crystal, space group, case, theory, remark, result
SrZn, "Cmcm, no. 63", -, DFT (r2SCAN), -, electric field gradient V_zz at Sr -2.16 ×10²¹ V/m²; asymmetry parameter of the electric field gradient at Sr 0.76; magnitude of e²qQ/h at the Sr site 15.9 MHz; highest zero-field quadrupole resonance frequency of the Sr nuclei 2.53 MHz; electric field gradient V_zz at Zn -3.40 ×10²¹ V/m²; asymmetry parameter of the electric field gradient at Zn 0.46
NbCoNiGa, F-43m, -, r2SCAN + SOC, -, magnetocrystalline anisotropy constant -0.29 MJ/m³; magneto-crystalline anisotropy energy E_MCA -0.097 meV per magnetic atom
Y2RhIr3, "R-3m, no. 166", 193Ir Mössbauer effect, DFT (r2SCAN), -, nuclear quadrupole splitting of Ir -3.19 mm/s; electric field gradient V_zz at Ir -20.6 ×10²¹ V/m²; asymmetry parameter of the electric field gradient at Ir 0.16
cubic Hf3N4, I-43d, "Nb on Hf's site, in equilibrium with the phases into which the crystal would decompose", r2SCAN with HSE06 band edges, -, defect formation energy E^f for a mid-gap Fermi level 0.39 eV
YIr2Ga3, "Cmcm, no. 63", -, DFT (r2SCAN), -, electric field gradient V_zz at Ir -14.3 ×10²¹ V/m²; asymmetry parameter of the electric field gradient at Ir 0.83; magnitude of e²qQ/h at the Ir site 282 MHz; highest zero-field quadrupole resonance frequency of the Ir nuclei 157 MHz
W5Si3, "I4/mcm, no. 140", S in dilute solid solution, DFT (r2SCAN), it replaces W, solution energy at the solubility limit 2.87 eV; volume change ΔV -0.2 Å³ per solute atom
Pnma Ca2SiO4(100) on Fm-3m PbS(110), -, -, r2SCAN+rVV10 with HSE06 band edges, this method missed its lab check, CBM of the film relative to the substrate 2.44 eV
ScPtGaGe, "Cmc21, no. 36", -, DFT (r2SCAN), -, electric field gradient V_zz at Pt 10.9 ×10²¹ V/m²; asymmetry parameter of the electric field gradient at Pt 0.08
weberite Ca2Sb2O7, -, Sb self-interstitial, DD-RSH-CAM, further charges may be stable, trap depth E_c − E_t (2+/+) 0.26 eV
SrHgCd, "P-6m2, no. 187", -, DFT (r2SCAN), -, position of the lowest plasmon resonance 2.06 eV; energy width of the transparent range above the plasmon 0.00 eV
RbKCl2F2, I4mm, -, r2SCAN shifted to the HSE06 gap, -, reciprocal dispersive power 24
MgXe2, "P4/nmm, no. 129", -, r2SCAN+rVV10, -, visible light transmission (VLT) through a 10 nm film 82 %
Ga2TeSeS, "Cc, no. 9", -, r2SCAN+rVV10, -, square root of the per-axis mean-square displacement (MSD) of Ga at 0 K 0.045 Å; square root of the per-axis mean-square displacement (MSD) of Te at 0 K 0.040 Å; square root of the per-axis mean-square displacement (MSD) of Se at 0 K 0.051 Å; square root of the per-axis mean-square displacement (MSD) of S at 0 K 0.053 Å
Imm2 Cu2GeTe3(121) on P3121 GaPO4(10-10), -, -, r2SCAN+rVV10, -, interfacial dipole shift -0.68 eV
Mg2PtZn3, "R-3m, no. 166", -, DFT (r2SCAN), -, electric field gradient V_zz at Pt -7.42 ×10²¹ V/m²; asymmetry parameter of the electric field gradient at Pt 0.01
MgFe2Pt9, P4/mmm, -, r2SCAN + SOC, -, magnetocrystalline anisotropy constant -0.32 MJ/m³; magneto-crystalline anisotropy energy E_MCA -0.18 meV per magnetic atom
olivine-type Mg2SiS4, -, conduction-band electrons, r2SCAN + SOC, -, maximum power factor per unit relaxation time (PF/τ) at 300 K 5.7 ×10¹⁰ W/(m K² s)
Ti3RhPd2, "Pmmm, no. 47", -, DFT (r2SCAN), -, PDOS(E_F) of titanium 3d orbitals per eV per atom of Ti 1.37; PDOS(E_F) of rhodium 4d orbitals per eV per atom of Rh 0.35; PDOS(E_F) of palladium 4d orbitals per eV per atom of Pd 0.26
Ti2Co2Ag, "P4/mbm, no. 127", -, DFT (r2SCAN), -, mean spins by Hirshfeld partitioning (Co) 0.61 μB
Ba7Pd(BO3)6, R-3, holes, HSE06 + SOC, "The holes are so heavy that they may hop rather than move in bands, which the calculation assumes", thermoelectric power at 900 K and a carrier density of 1e+18 cm⁻³ 820 μV K⁻¹; thermoelectric power at 900 K and a carrier density of 1e+19 cm⁻³ 621 μV K⁻¹; thermoelectric power at 900 K and a carrier density of 1e+20 cm⁻³ 423 μV K⁻¹; thermoelectric power at 900 K and a carrier density of 1e+21 cm⁻³ 223 μV K⁻¹
W2MnFe3, "R-3m, no. 166", -, r2SCAN + SOC, -, orbital magnetic moment of tungsten with spins along c -0.017 μB; orbital moment of Mn for a-axis magnetisation 0.006 μB
α-quartz GeO2, -, Al-H pair (Al_Ge–H_i), hybrid DFT (HSE06), shallow levels aren't counted, maximum stable charge 1 e; most negative stable charge state 0 e
half-Heusler ErPdBi, -, -, r2SCAN0, -, ΔH_f -1.24 eV per atom
Mg11Au4In9, "Cmmm, no. 65", -, DFT (r2SCAN), -, electric field gradient V_zz at Au 9.22 ×10²¹ V/m²; asymmetry parameter of the electric field gradient at Au 0.41; magnitude of e²qQ/h at the Au site 122 MHz; highest zero-field quadrupole resonance frequency of the Au nuclei 62.6 MHz